a cluster of 3 Sn atoms on a WS2 monolayer (most stable horizontal arrangement) was studied in r2SCAN+rVV10, where its shortest Sn-Sn distance in the cluster equals 3.01 angstrom, its nearest-neighbor distance to a surface S atom equals 2.61 angstrom, its overall charge state of the cluster from Bader charge analysis equals 0.50 e, its Hirshfeld-partitioned net spin moment on the supported cluster equals 0.0 μ_B and its energy to detach the cluster from the support with its shape held frozen (positive if bound) equals 1.16 eV.